First-principles data

| formula | symmetry | method | remark | calculated band gap [eV] | experiment |
|---|---|---|---|---|---|
| Sc7O2N5 | C2/m | r2SCAN | - | 0.0 | - |
| V3ScO9 | C2/c | r²SCAN+rVV10 | - | 3.0 | - |
| 2H-MoSe2 | - | rev-vdW-DF2 | - | 0.9 | band gap = 1.1 eV (2H, bulk, indirect) |
| CsMg2BiSe | Cmcm | r²SCAN+rVV10 | - | 1.9 | - |
| Ga2BeO4 | I-42d | HSEsol | - | 4.8 | - |
| InGeSiP | Pmn2_1 | DD-RSH-CAM with spin-orbit coupling | - | 1.3 | - |
| Mg4WO5 | R-3m | r²SCAN+U | - | 0.0 | - |
| glaserite-type Mo2NaK3O8 | P-3m1 | HSE06 | - | 6.0 | - |
| TiO2 | Pbcn | HSE06 | - | 3.6 | TiO2 (anatase, I41/amd): band gap = 3.2 eV (bulk value) |
| Bi2Sn2Mg7 | R-3m | r2SCAN | without spin-orbit coupling | 0.2 | - |
| NbYN2 | I4_1/amd | r2SCAN | - | 0.0 | - |
| In5TlP6 | P31m | HSE06 | - | 1.1 | - |